Compound; System; Functional; Remark; Result
Ru_2 on clean GaN(10-10); lowest-energy structure found, unreacted with the surface; PBEsol; the same calculation in r2SCAN+rVV10 missed its lab check; "binding energy per atom against isolated adatoms (positive if bound) 1.20 eV; energy to detach one atom as an isolated adatom 2.41 eV; energy per atom relative to the bulk metal 2.90 eV; binding energy per atom against free atoms (positive if bound) 4.86 eV"
3-atom rhodium cluster supported on β-Si₃N₄(10-10) bearing 4.5 NH₂ and 4.5 NH per square nanometre; lowest-energy structure found, unreacted with the surface; rev-vdW-DF2; "the same calculation in r2SCAN+rVV10 missed its lab check; an atom lies within the surface; may include a change of the surface itself; the flat form isn't level"; "binding energy per atom against isolated adatoms (positive if bound) 0.95 eV; energy to detach one atom as an isolated adatom 1.74 eV"
a 3-atom Ni cluster on bare GaAs(110); lowest form found, including any reaction with the surface; PBEsol; "the same calculation in r2SCAN+rVV10 missed its lab check; an atom lies within the surface; it reacts with the surface, and a lower structure may well be missing"; "binding energy per atom against isolated adatoms (positive if bound) 0.19 eV; energy per atom relative to the bulk metal 0.65 eV; binding energy per atom against free atoms (positive if bound) 4.81 eV"
adsorbed Sb cluster of size n = 4 on W(110); lowest-energy structure found, unreacted with the surface; r²SCAN+rVV10; "this method missed its lab check; a much lower form may have been missed; a larger cell may hold a lower, longer shape"; "binding energy per atom against isolated adatoms (positive if bound) -0.20 eV; energy to detach one atom as an isolated adatom -0.27 eV; binding energy per atom against free atoms (positive if bound) 4.74 eV; energy to split into adsorbed clusters of 2 and 2 atoms -0.31 eV"
a 3-atom Al cluster on Al(111); lowest form found, unreacted with the surface; r²SCAN+rVV10; this method missed its lab check; "binding energy per atom against isolated adatoms (positive if bound) 0.36 eV; energy to detach one atom as an isolated adatom 0.68 eV; energy per atom relative to the bulk metal 0.51 eV; binding energy per atom against free atoms (positive if bound) 3.23 eV"
4-atom Ti cluster on a free-standing MoS₂ monolayer with 1/16 of the top-layer S atoms removed; lowest-energy structure found, unreacted with the surface; r²SCAN+rVV10; "this method missed its lab check; each separated part has a vacancy of its own; rests on an intact structure that is metastable against reacting with the surface; the flat form isn't level"; "binding energy per atom against isolated adatoms (positive if bound) -1.27 eV; energy to split into adsorbed clusters of 2 and 2 atoms -0.77 eV"
4-atom Ti cluster on bare β-Mo₂N(001); lowest-energy structure found, unreacted with the surface; PBEsol; "the same calculation in r2SCAN+rVV10 missed its lab check; rests on an intact structure that is metastable against reacting with the surface"; "binding energy per atom against isolated adatoms (positive if bound) 0.56 eV; energy to detach one atom as an isolated adatom 1.19 eV; energy per atom relative to the bulk metal 0.12 eV; binding energy per atom against free atoms (positive if bound) 5.71 eV; energy to split into adsorbed clusters of 2 and 2 atoms 1.44 eV"
Mo6 adsorbed on single-layer 1T-SnS₂; lowest-energy structure found, unreacted with the surface; PBEsol; "the same calculation in r2SCAN+rVV10 missed its lab check; rests on an intact structure that is metastable against reacting with the surface; the program warned about an electronic state"; "binding energy per atom against isolated adatoms (positive if bound) 0.34 eV; energy per atom relative to the bulk metal 1.77 eV; binding energy per atom against free atoms (positive if bound) 5.35 eV; energy to split into adsorbed clusters of 3 and 3 atoms 3.23 eV"